With the study of doping limits (r2SCAN, against HSE06's band edges), we obtain for Al4BeGa6Mg4Te20 (space group C2) a VBM-referenced Fermi energy at the hole-doping limit of 0.86 eV, an n-type doping limit (E_CBM − EF) of 0.75 eV and a lower of the two doping limits, each measured into the gap from its band edge of 0.75 eV.
With the study of doping limits (r2SCAN+rVV10, against HSE06's band edges), we obtain for BrS2ScSn (space group Pnma) a VBM-referenced Fermi energy at the hole-doping limit of 0.94 eV, an n-type doping limit (E_CBM − EF) of 0.96 eV and a lower of the two doping limits, each measured into the gap from its band edge of 0.94 eV.
With the study of doping limits (r2SCAN, against HSE06's band edges), we obtain for Ga8PbS16Sr3 (space group Fddd) a VBM-referenced Fermi energy at the hole-doping limit of 0.54 eV and an n-type doping limit (E_CBM − EF) of 1.02 eV.
Calculations on SnGeTe2 (space group Pmn21) with the study of doping limits (r2SCAN+rVV10, against HSE06's band edges) yield a VBM-referenced Fermi energy at the hole-doping limit of -0.54 eV and an n-type doping limit (E_CBM − EF) of 0.16 eV.